Simulation summary

dissociation of adsorbed CH₂NH₂ into adsorbed CH₂NH and H on Ru(10-11) | rev-vdW-DF2 (remark: this method missed its lab check) | activation energy (E_a) relative to the adsorbed reactant state: 0.80 eV
CO₂ dissociation to CO + O on Rh(111) with 9.9 preadsorbed CO per nm², 1.01 nm² of surface per periodic cell | r²SCAN+rVV10//rev-vdW-DF2 (remark: the same calculation in rev-vdW-DF2 missed its lab check on clean surfaces' barriers; the barrier may be too high, as the path starts above the reactants' lowest state; the slab's lower magnetic state isn't used) | activation energy (E_a) relative to the adsorbed reactant state: 1.35 eV | activation energy of the reverse reaction from the separately adsorbed products: 1.22 eV | transition-state energy relative to the gas-phase reactant: 0.92 eV | coverage-induced shift of the transition-state energy from its clean-surface value, both relative to the gas phase: 0.77 eV
dissociation of adsorbed CH₃CH₂C(O)CHCCHCH into adsorbed CH₃CH₂C(O)CHCCHC and H on Ir(211) | optB88-vdW//rev-vdW-DF2 (remark: the same calculation in rev-vdW-DF2 missed its lab check) | activation energy (E_a) relative to the adsorbed reactant state: 0.98 eV
the reaction (CH3)3CN* → CH3C(CH2)(CH3)N* + H* on Mo(111) | rev-vdW-DF2 (remark: this method missed its lab check) | activation energy (E_a) relative to the adsorbed reactant state: 0.64 eV